{"compound": "RbPO3", "space_group": "P212121", "system": "(001) surface", "method": "r2SCAN meta-GGA", "surface energy per unit area [J m-2]": 0.2}
{"compound": "tetragonal Ba2Fe3O6(O2)", "space_group": "I-42m", "system": "(101) facet", "method": "r2SCAN meta-GGA", "surface energy per unit area [J m-2]": 0.8}
{"compound": "triclinic K8MnGa7O16(OH)4", "space_group": "P1", "system": "(001) facet, spin-unpolarized", "method": "r2SCAN meta-GGA", "surface energy per unit area [J m-2]": 0.1}
{"compound": "Sr4Be3Si20", "space_group": "Pm-3n", "system": "(110) surface", "method": "r2SCAN meta-GGA", "surface energy per unit area [J m-2]": 1.0}
{"compound": "hexagonal TiNb3VTe2Se6", "space_group": "P6_3/mmc", "system": "(0001) facet, alt. termination", "method": "DFT (PBEsol)", "surface energy per unit area [J m-2]": 0.8}
{"compound": "tetragonal CrCoAl2", "space_group": "P4/mmm", "system": "(102) facet", "method": "r2SCAN meta-GGA", "surface energy per unit area [J m-2]": 1.9}
{"compound": "tetragonal Cr5B3", "space_group": "I4/mcm", "system": "(105) facet, spin-unpolarized", "method": "r2SCAN meta-GGA", "surface energy per unit area [J m-2]": 3.9}
{"compound": "HfPtCu", "space_group": "Cmcm", "system": "(001) surface", "method": "r2SCAN meta-GGA", "surface energy per unit area [J m-2]": 2.0}
{"compound": "CsMn4AsTe3", "space_group": "Amm2", "system": "(113) surface", "method": "r2SCAN+rVV10", "surface energy per unit area [J m-2]": 0.4}
{"compound": "rhombohedral CrMoO3", "space_group": "R3c", "system": "(0001) facet", "method": "r2SCAN meta-GGA", "surface energy per unit area [J m-2]": 1.6}
{"compound": "monoclinic KTiTe2", "space_group": "Cm", "system": "(110) facet", "method": "r2SCAN+rVV10", "surface energy per unit area [J m-2]": 0.5}
{"compound": "tetragonal AgHg2InSe4", "space_group": "I-42m", "system": "(101) facet", "method": "r2SCAN+rVV10", "remark": "perhaps lowered by a distortion", "surface energy per unit area [J m-2]": 0.3}
{"compound": "half-Heusler ScNiSb", "system": "(100) facet, spin-unpolarized", "method": "r2SCAN meta-GGA", "surface energy per unit area [J m-2]": 1.6}
{"compound": "Fe2(S2)(SO4)2·22H2O", "space_group": "P-1", "system": "(1-10) surface", "method": "r2SCAN+rVV10", "surface energy per unit area [J m-2]": 0.2}
{"compound": "cubic Ba2AuBi", "space_group": "Fm-3m", "system": "(110) facet", "method": "r2SCAN+rVV10", "surface energy per unit area [J m-2]": 0.6}
{"compound": "monoclinic InSe", "space_group": "C2/m", "system": "(201) facet", "method": "r2SCAN+rVV10", "surface energy per unit area [J m-2]": 0.4}
{"compound": "orthorhombic CaMgPb", "space_group": "Pnma", "system": "(210) facet", "method": "r2SCAN meta-GGA", "surface energy per unit area [J m-2]": 0.7}
{"compound": "triclinic Y2Zr2O7", "space_group": "P-1", "system": "(102) facet", "method": "r2SCAN meta-GGA", "surface energy per unit area [J m-2]": 1.0}
{"compound": "L21 Ru2MnGa", "system": "(100) facet", "method": "r2SCAN meta-GGA", "surface energy per unit area [J m-2]": 2.6}
{"compound": "hexagonal GeS", "space_group": "P6_3mc", "system": "(10-10) facet", "method": "r2SCAN meta-GGA", "remark": "perhaps lowered by a distortion", "surface energy per unit area [J m-2]": 0.1}
{"compound": "LiSn2N3", "space_group": "Cmc21", "system": "(010) surface", "method": "r2SCAN meta-GGA", "surface energy per unit area [J m-2]": 1.4}
{"compound": "monoclinic Hg3Cd4Te6I2", "space_group": "Cm", "system": "(310) facet", "method": "r2SCAN+rVV10", "surface energy per unit area [J m-2]": 0.3}
{"compound": "orthorhombic K5NaHg3PbSn2", "space_group": "Ama2", "system": "(001) facet", "method": "r2SCAN+rVV10", "surface energy per unit area [J m-2]": 0.3}
{"compound": "TaNbMn4Sn2", "space_group": "P4/mmm", "system": "(110) surface", "method": "r2SCAN meta-GGA", "surface energy per unit area [J m-2]": 1.6}